1. BaEr2CuO5 (Immm, no. 71): PBEsol ΔHf -2.63 eV atom⁻¹
2. TaWC2 (Imm2, no. 44): MACE-MPA-0 (machine-learned potential) ΔHf -0.21 eV atom⁻¹